- hexagonal terbium trihydride: r2SCAN meta-GGA incompressibility 83 GPa
- CaTiIr2Ga [I-4m2, no. 119]: r2SCAN meta-GGA incompressibility 136 GPa
- Hf4AuC2N [R-3m, no. 166]: r2SCAN meta-GGA incompressibility 209 GPa
- Zr3Ni4As4 [Pm, no. 6]: r2SCAN meta-GGA incompressibility 144 GPa
- HoNi2B2 [C2/c, no. 15]: r2SCAN meta-GGA incompressibility 177 GPa
- Ta6CrRu [I4/mmm, no. 139]: r2SCAN meta-GGA incompressibility 226 GPa
- Ba2Zn4In3Al [P-4m2, no. 115]: r2SCAN meta-GGA incompressibility 48 GPa
- MgPdZn2 [Pmmn]: r2SCAN meta-GGA incompressibility 101 GPa
- ZrTi4Ni2 [Cmmm, no. 65]: r2SCAN meta-GGA incompressibility 135 GPa
- BaCa2YPd [P4/mmm, no. 123]: r2SCAN meta-GGA incompressibility 30 GPa
- GdV2Al20 [Fd-3m, no. 227]: r2SCAN meta-GGA incompressibility 101 GPa
- NbNi2Zn3 [P4/mmm, no. 123]: r2SCAN meta-GGA incompressibility 165 GPa